compound; symmetry; case; functional; result
AgBSe2; #4; -; r²SCAN + SOC; r2SCAN-calculated gap including spin-orbit effects 0.98 eV
Ba4PtSeBr2; #10; -; r²SCAN+rVV10; average volume per atom 36.5 Å3/atom
Lu3Ir3Ga8; Immm; -; r²SCAN; "plasma frequency 3.13 eV; RMS Fermi velocity 3.93 ×10⁵ m/s; resistivity–mean free path product (ρλ) 21.6 ×10⁻¹⁶ Ω m²; lowest free-carrier plasma energy 2.38 eV; ħω_p (max) 3.54 eV; product of resistivity and electron mean free path along the most favourable axis 16.5 ×10⁻¹⁶ Ω m²"
EuHBr; #129; -; r²SCAN; "conduction-band density-of-states effective mass 0.42 mₑ; effective density of states in the conduction band at 300 K 6.8e+18 cm⁻³; spacing of the two lowest conduction bands in the spin channel of the CBM 0.90 eV; separation between Ec↑ and Ec↓ 0.47 eV; hole effective mass mh* 41 mₑ; valence band DOS mass 36 mₑ"
MgSn2O5; #63; -; HSE; theoretical band gap Eg 3.60 eV
Au2GeTe3; Imm2; -; r²SCAN+rVV10; ΔHf 0.02 eV per atom
MnSeS; R3m; -; r²SCAN+rVV10; "elastic shear modulus 20.6 GPa; modulus of elasticity 51.8 GPa; Poisson's ratio σ 0.26; theoretical density 4.61 g/cm³; incompressibility K 30.0 GPa; universal anisotropy factor AU 5.8"
Sc6Ga5Sb; Cmmm; 121Sb Mössbauer spectrum; r²SCAN; "isomer shift at Sb nuclei (InSb standard) 0.78 mm/s; e²qQ for Sb 6.48 mm/s; principal EFG component Vzz at the Sb site -14.8 ×10²¹ V/m²; asymmetry parameter of the electric field gradient at Sb 0.24"
Ca7Pd2Au2; #44; -; r²SCAN; "plasma frequency 3.06 eV; RMS Fermi velocity 4.74 ×10⁵ m/s; resistivity–mean free path product (ρλ) 25.9 ×10⁻¹⁶ Ω m²; lowest free-carrier plasma energy 2.87 eV; ħω_p (max) 3.32 eV; product of resistivity and electron mean free path along the most favourable axis 23.3 ×10⁻¹⁶ Ω m²"
Am(CN2)Cl; P21/m; -; r²SCAN; "conduction-band density-of-states effective mass 9.6 mₑ; effective density of states in the conduction band at 300 K 7.5e+20 cm⁻³; spacing of the two lowest conduction bands in the spin channel of the CBM 0.00 eV; separation between Ec↑ and Ec↓ 2.66 eV; hole effective mass mh* 2.1 mₑ; valence band DOS mass 2.2 mₑ"
Li3Nd2PmSe6; C2/m; -; r²SCAN; "electron effective mass along a 0.42 mₑ; conduction-band effective mass along b 0.42 mₑ; me* (⊥ ab) 0.50 mₑ"
SrSbSe2F; #129; -; GW (G0W0 from HSE06); "QP weight at the VBM 0.71; quasiparticle residue at the bottom of the conduction band 0.72"